First-principles data

| Formula | Symmetry | System | Method | Remark | Result |
|---|---|---|---|---|---|
| hexagonal HfB₂ (hafnium diboride) | P6/mmm, #191 | Tiᵢ diffusion | r2SCAN | not checked against measurements; may not be converged with the cell's size | transition-state solution energy of Ti, highest saddle, vs. elemental bulk Ti 13.25 eV |
| tetragonal Ta (elemental tantalum) | P4₂/mnm, #136 | Pdᵢ diffusion | optB86b-vdW on r2SCAN geometries | not checked against measurements | transition-state solution energy of Pd, highest saddle, vs. elemental bulk Pd 3.50 eV |